crystal  case  method  remark  result
reaction Al(acac)I* → AlI* + acac* on Al/Cu-terminated η2-CuAl(001) (axes b < c < a)  acac: acetylacetonate  harmonic transition-state theory on r²SCAN+rVV10//rev-vdW-DF2  the same calculation in rev-vdW-DF2 missed its lab check on barriers  log10 of the forward rate constant in s⁻¹ (200 °C) -4.5; log10 of the forward rate constant in s⁻¹ (300 °C) -1.0; log10 of the forward rate constant in s⁻¹ (400 °C) 1.5; log10 of the backward rate constant in s⁻¹ (300 °C, per site at unit coverages) 7.1
AlCl3* dissociation to AlCl2* and Cl* on the Al/Ir-terminated IrAl(110) surface at a preadsorbed Al coverage of 3.9 nm⁻²  supercell area of 1.02 nm²  harmonic transition-state theory on r²SCAN+rVV10//rev-vdW-DF2  the same calculation in rev-vdW-DF2 missed its lab check on clean surfaces' barriers; it may split as it lands; may be too fast, as any rise to the separated fragments isn't counted  log10 of the forward rate constant in s⁻¹ (200 °C) 5.1; log10 of the forward rate constant in s⁻¹ (300 °C) 6.5; log10 of the forward rate constant in s⁻¹ (400 °C) 7.4